formula; space group; theory; result
HfZrRe4; F-43m; PBEsol; "DOS near EF (about ±0.2 eV) 1.084 states/eV per atom; arithmetic mean of the Voigt and Reuss shear moduli 61.82 GPa; E_Hill 172.4 GPa; c11 322.5 GPa; c12 247.6 GPa; c44 86.45 GPa"
YTi2Ge2; I4/mmm; LDA; DOS near EF (about ±0.2 eV) 1.028 states/eV per atom